First-principles data

HSE06+BSE predicts that K2LiGaF6 (Fm-3m) (at 7.5 GPa) has a binding energy of the lowest direct exciton of 2.168 eV, an energy of the lowest bright exciton of 7.835 eV and a refractive index at 589 nm with excitons of 1.535.